Compound, Space group, System, Theory, Result
monoclinic Ge₂SeTe, "Cm, monoclinic", -, HSE06+BSE, median of the energy distribution of optical transitions 2.856 eV
tetragonal GaFe₄Sc₅, "P4/mmm, tetragonal", -, r2SCAN, mass per unit volume 4.942 g/cc; mean nearest-neighbour (NN) spacing 2.789 Å; cell parameter a 3.300 Å; c lattice constant 15.98 Å; mean Fe-site bond distance (CN = 8) 2.799 Å
hexagonal Ag₃La₃Si₂Ge, "P-62m, hexagonal", -, r2SCAN, wavenumber of the lowest-lying optical phonon at the Brillouin zone centre (negative if imaginary) 75.35 cm^-1
tetragonal Au₄Ti, "I4/m, tetragonal", "under biaxial strain of +2% in the (001) plane, other dimensions fixed", r2SCAN+rVV10+SOC, strain energy per atom 14.18 meV per atom; average in-plane stress (tensile positive) 6.529 GPa